| Crystal | Space group | System | Functional | Remark | Result |
|---|---|---|---|---|---|
| Sc2MnRu2Sn | P-3m1 | - | r2SCAN | - | lowest ω_opt(Γ) (< 0 if imaginary) 111.0 cm^-1 |
| ScPdNiGa | F-43m | same cell size and shape as TiPdNiGa | LDA | - | magnetization M 0.00 μ_B/atom |
| La2W4SiGe3C2 | I4mm | - | PBEsol | - | average volume per atom 16.5 Å³/atom |
| SrAg2S2 | I4/mmm | - | SevenNet-0 (machine-learned potential) | - | bulk modulus K 57 GPa |
| CaHe2SnF6 | Fm-3m | - | r2SCAN | - | average volume per atom 15.0 Å³/atom |
| ordered Mg0.5Cd0.5Se | P-4m2 | ε_biax = +1.5% in the (100) plane, all other strains zero | r2SCAN | - | calculated VBM–CBM gap 1.80 eV |
| AuRh | P-6m2 | - | HSE06 | - | density of states within about 0.2 eV of the Fermi energy 0.472 states/eV per atom; electron spin polarization in an energy window around EF -54.52 %; maximum site-projected spin moment 1.426 μB |
| Mg2CdHgTe4 | I-4 | - | PBEsol+D3 | - | orientationally averaged effective hole mass (harmonic average) 0.256 m_0; GH 10.99 GPa; E_Hill 30.40 GPa; C11 51.02 GPa; C12 37.55 GPa |
| CaGa3Ge | Cm | - | PBEsol | - | density of states within about 0.2 eV of the Fermi energy 0.283 states/eV per atom; free-carrier plasma energy averaged over all directions 4.768 eV; direction-averaged ρλ 18.96 10⁻¹⁶ Ω m² |
| Li2SiSSe2 | Imm2 | - | r2SCAN | - | orientationally averaged effective hole mass (harmonic average) 0.753 m_0 |
| Hf2ZrGa3Al6 | Fmmm | 4 GPa | HISS+SOC | - | average volume per atom 16.6 Å³/atom |
| Cu3AgCl4 | I-42m | (001) in-plane biaxial strain of +1.6% | HSE06 | - | average volume per atom 22.0 Å³/atom |
| CaZrGe2O7 | C2 | - | PBEsol | - | electron band mass 0.50 m_0 |
| BaSrBiVO6 | R3 | - | SCAN | - | calculated VBM–CBM gap 1.84 eV |
| Al4BNP4 | R3m | - | r2SCAN | - | length of lattice vector a 3.582 angstrom; c 44.73 angstrom; volumetric mass density 2.572 g/cm³; ⟨dNN⟩ 2.113 angstrom |
| Ga3AlN3As | Pm | (001) in-plane biaxial strain of +2.4% | r2SCAN | without LO-TO splitting | highest Γ-point phonon frequency 601 cm^-1 |
| Nb6PdGa | Pm-3 | - | HSE06 | - | average volume per atom 17.1 Å³/atom |
| SnNb2GaSb2 | P-4m2 | - | HSE06 | - | density of states within about 0.2 eV of the Fermi energy 0.317 states/eV per atom; GH 88.61 GPa; E_Hill 216.5 GPa; C11 214.0 GPa; C12 102.8 GPa; C13 63.28 GPa |
| La2AuCuGe2 | P-6m2 | - | HSE06 | - | bulk modulus K 83 GPa |
| Ru7Al2 | P-3m1 | - | PET-OMat-S (machine-learned potential) | - | formation energy from the elements -0.02 eV per atom |
| Fr2KScBr2Cl4 | I4/mmm | - | r2SCAN+SOC | - | orientationally averaged effective hole mass (harmonic average) 2.113 m_0 |
| GaAsO4 | C2221 | same cell size and shape as GaPO4 | HSE06 | - | calculated VBM–CBM gap 5.51 eV |
| cubic Na3Sb | - | +1% uniaxial deformation along [001], cell otherwise fixed | vdW-DF-cx | - | energy relative to the unstrained structure 0.217 meV per atom; uniaxial stress (tension positive) 0.238 GPa |
| TeSe2 | C2 | -3% uniaxial deformation along [010], cell otherwise fixed | r2SCAN+D3(BJ) | - | energy relative to the unstrained structure 2.305 meV per atom; uniaxial stress (tension positive) -0.919 GPa |
| Au2SnSb | R-3m | - | WC | - | density of states within about 0.2 eV of the Fermi energy 0.415 states/eV per atom; Fermi-surface average of vF 10.13 10⁵ m/s |
| Ta3P5 | Cmcm | (010) in-plane biaxial strain of -1.5% | PBEsol | doubtful: this method may have relaxed the cell to another structure than the given one | density of states within about 0.4 eV of the Fermi energy 0.440 states/eV per atom; energy relative to the unstrained structure 4.891 meV per atom; half-trace of the in-plane stress tensor (compression negative) -2.901 GPa |
| LiSrP | P-6m2 | (11-20) in-plane biaxial strain of +2.4% | sX-LDA | - | average volume per atom 22.2 Å³/atom |
| VCr3 | Immm | - | TM | - | calculated VBM–CBM gap 0.00 eV |
| Ga5PBi3Sb | R3m | - | r2SCAN+SOC | - | average volume per atom 29.0 Å³/atom |
| CoPtSi4 | P4/mmm | - | HISS | - | calculated VBM–CBM gap 0.00 eV |
| HfZr2Al | P4/mmm | - | r2SCAN | without LO-TO splitting | highest Γ-point phonon frequency 251 cm^-1 |
| TaNbMn | Imma | - | HSE06 | doubtful | GH 65.16 GPa; E_Hill 169.7 GPa; νH 0.302; isotropic aggregate VP 4.622 km/s; speed of sound (shear waves, polycrystal) 2.461 km/s; Debye temperature (elastic) 318.9 K |